ThRu2Si2 (I4/mmm); DFT (r2SCAN); formation energy from the elements: -0.99 eV atom⁻¹
ScGe2 (Cmcm), (131) face; DFT (r2SCAN); surface formation energy: 1.14 J/m^2
Ba2ZnN2 (I4/mmm), (211) face; DFT (r2SCAN); surface formation energy: 0.49 J/m^2
LiMgScNb6O11 (P21/m); hybrid DFT (HSE06); calculated direct gap E_g^dir: 1.22 eV
CaCu6O8 (Fm-3m); DFT (r2SCAN); formation energy from the elements: -1.03 eV atom⁻¹
Na3Ba13Ir4 (Im-3m); r²SCAN+rVV10; V/N: 46.3 Å^3/atom
Li4HgSn3F18 (R-3), (01-12) surface; r²SCAN+rVV10; IP: 9.21 eV
Sc4Ge5Cl (Cmcm); r²SCAN+rVV10; mass density: 5.13 g/cm3; formation energy ΔE_cp relative to the most competing phases: 49 meV per atom; cohesive energy: 4.81 eV atom⁻¹; total density of states (TDOS) at E_F: 0.31 per eV per atom
ScCoPt5Sn (P4/mmm); DFT (r2SCAN); formation energy ΔE_cp relative to the most competing phases: 44 meV per atom
La2OTe2 (C2/m); DFT (r2SCAN); V/N: 30.5 Å^3/atom
La2CoHfO6 (P21/c); r²SCAN+U; rigidity modulus: 74 GPa; modulus of elasticity in tension: 192 GPa
MoSi2-type FeAl2; DFT (r2SCAN); mass density: 4.81 g/cm3; formation energy ΔE_cp relative to the most competing phases: -21 meV per atom; cohesive energy: 4.21 eV atom⁻¹; total density of states (TDOS) at E_F: 0.01 per eV per atom
YCoAl (Imma); DFT (r2SCAN); mass density: 5.48 g/cm3; formation energy ΔE_cp relative to the most competing phases: 55 meV per atom; cohesive energy: 4.48 eV atom⁻¹; total density of states (TDOS) at E_F: 0.60 per eV per atom
Nd5Zn4I (P4/mmm); r²SCAN+rVV10 (remark: 4f moments left out; the magnetic order is undecided); max. atomic moment: 0.16 μB; magnetization: 0.06 T; abs(P(E_F)): 17 %; energy of the lowest non-ferromagnetic order relative to the ferromagnetic state: 1 meV per magnetic atom
CsMg2SbTe (P-3m1); HSE06+D3; V/N: 34.0 Å^3/atom
(H3O)PbFe5(HSO4)6(SO4)6 (P1); r²SCAN+U+rVV10; V/N: 12.0 Å^3/atom
cryolite-type Na3ScF6, (10-2) face; r²SCAN+rVV10 (remark: perhaps lowered by a distortion); surface formation energy: 0.56 J/m^2
KNbTe2 (P63/mmc), start: r²SCAN; GW (G₀W₀@r²SCAN); calculated E_gap: 0.86 eV
RaHfN2 (R-3m); hybrid DFT (HSE06); calculated E_gap: 0.12 eV
GeSi8 (P21/m); r²SCAN+rVV10; mass density: 2.64 g/cm3; formation energy ΔE_cp relative to the most competing phases: 39 meV per atom; cohesive energy: 4.69 eV atom⁻¹
MgCuGaSn3As6 (P21), (001) surface; RPBE; ΔE_H (RPBE): 0.03 eV
HgCd4Te5 (R3m); derived from HSE06, and from the study of doping limits (r²SCAN+rVV10, against HSE06's band edges); Fermi energy range ΔE_F between the two doping limits: 1.40 eV
Zn7Be24GeTe32 (P-43m); r²SCANh; calculated SOC-corrected band gap: 1.66 eV; mass density: 5.17 g/cm3; formation energy ΔE_cp relative to the most competing phases: 43 meV per atom
Zr4V4Ge3Si (P4mm); DFT (r2SCAN); max. atomic moment: 1.23 μB; magnetization: 0.00 T; abs(P(E_F)): 0.00 %; energy of the lowest non-ferromagnetic order relative to the ferromagnetic state: -36 meV per magnetic atom